Simulation summary

Ti₃VC₂As₂ [P3m1, trigonal] was studied in DFT-r2SCAN, where its field gradient Vzz (V) equals -0.97 ×10²¹ V/m², its field gradient's asymmetry (V) equals 0.00, its quadrupole coupling size (V) equals 1.22 MHz and its highest NQR line (V) equals 0.261 MHz.
Sr₂ZrIrO₆ [Fm3̄m, cubic] was studied in DFT-r2SCAN, where its field gradient Vzz (Sr) equals 0.00 ×10²¹ V/m², its field gradient Vzz (Zr) equals 0.00 ×10²¹ V/m², its field gradient Vzz (Ir) equals 0.00 ×10²¹ V/m², its field gradient Vzz (O) equals 6.27 ×10²¹ V/m², its field gradient's asymmetry (O) equals 0.00 and its quadrupole coupling size (O) equals 3.88 MHz.